{"formula": "Co4CuGa5", "sg": "P4/mmm", "case": "(110) facet, 8.0 Å film", "xc": "r2SCAN", "work function Φ [eV]": 4.7}